First-principles data

With MACE-MPA-0 (machine-learned potential), we obtain for nickel gold indium antimonide (Ni₂AuInSb) in P3m1, no. 156 a polycrystalline shear modulus in the Voigt-Reuss-Hill approximation of 38.73 GPa, a VRH-averaged elastic modulus E of 103.5 GPa, a C11 of 157.4 GPa, a C12 of 95.16 GPa, a C13 of 63.95 GPa and a C33 of 191.1 GPa.
With r2SCAN, we obtain for a (100) surface slab of Cr-Rh compound CrRh₃ (≈8 Å thick, Cr → Ga substitution at the outermost Cr sites) a magnetic moment per atom of 0.18 μB/atom.